Computed values

ruthenium (space group No. 225), one-dimensional strain normal to (110), laterally clamped by DFT-r2SCAN (remark: run without spin, though a magnetic state lies lower at the highest stress; past the first instability in r2SCAN) -> bond length d of the most stretched Ru–Ru pair at a tensile strain of 6% 2.837 Å, bond length d of the most stretched Ru–Ru pair at a tensile strain of 9% 2.917 Å, bond length d of the most stretched Ru–Ru pair at a tensile strain of 12% 2.997 Å, bond length d of the most stretched Ru–Ru pair at a tensile strain of 15% 3.078 Å, bond length d of the most stretched Ru–Ru pair at a tensile strain of 18% 3.158 Å, bond length d of the most stretched Ru–Ru pair at a tensile strain of 21% 3.238 Å